According to GGA-PBEsol, PbSi4C5 [P3m1, No. 156] has an energy of formation of 0.24 eV per atom.
According to HSE, SnS2 (tin sulfide) [I-42d, No. 122] (remark: doubtful: it includes the strain energy of another functional's geometry) has an energy of formation of -0.36 eV per atom. Experimentally, SnS2 (berndtite, P-3m1) has a formation enthalpy of -36.7 kcal/mol.
At the SCAN level, Sc2PC [R-3m, No. 166] shows an energy of formation of -0.98 eV per atom.
At the PET-MAD-S 1.6+D3(BJ) (machine-learned potential) level, In2SeS [R3m, No. 160] shows an energy of formation of -0.71 eV per atom.